| Formula | Symmetry | System | Functional | Remark | Result |
|---|---|---|---|---|---|
| clean silicon (001) surface with a 2×1 reconstruction | - | reaction GeH3SiH3(g) → GeH3* + SiH3* (dissociative adsorption; the two halves go to opposite ends of two neighbouring dimers) at whichever two nearby dimer atoms give the lowest path (bare Si and bare Si), 2.36 nm² surface cell | HSE06-D3(BJ)//r2SCAN+rVV10 | not checked against measurements | adsorption energy before reaction (negative if bound) -0.91 eV; reaction energy (from the separated reactants to the product, at the best site found) -2.75 eV |
| Al2Ti | Cmmm | 0.2 at.% excess Ti, with the a axis shorter than b | r2SCAN + dilute-defect thermodynamics | this method missed its lab check on diffusion in compounds; uses lower magnetic states in which it wasn't relaxed | effective activation energy at 300 °C of diffusion by the Ti vacancy, formation plus migration (along a) 4.59 eV; effective activation energy at 300 °C of diffusion by the Al antisite-vacancy pair, formation plus migration (along a) 6.68 eV; effective activation energy at 300 °C of diffusion by the Ti antisite-vacancy pair, formation plus migration (along a) 2.58 eV |
| clean wurtzite ZnO(10-10) surface | - | reaction Zn* + HCOOH(g) → Zn(HCOO)* + H* (on O) at a top Zn atom (originally bonded to 3 O), 1.34 nm² surface cell | rev-vdW-DF2//r2SCAN+rVV10 | not checked against measurements | reaction energy of the ligand's uptake -2.09 eV |
| InAs | F-43m | Mg on In's site at the intrinsic stacking fault on (111), charge -1, relative to its site in the bulk on the polar fault's lower-energy side | r2SCAN (VASP) | not checked against measurements; uncertain by about 0.005 eV from the potential step across the fault | site energy (0.4 Å from the fault's middle towards the cation face, in hexagonal stacking) 0.008 eV; site energy (3.1 Å from the fault's middle towards the anion face, in hexagonal stacking) -0.005 eV; site energy (4.0 Å from the fault's middle towards the cation face, in cubic stacking) 0.026 eV; site energy (11.1 Å from the fault's middle towards the cation face, in cubic stacking) 0.029 eV |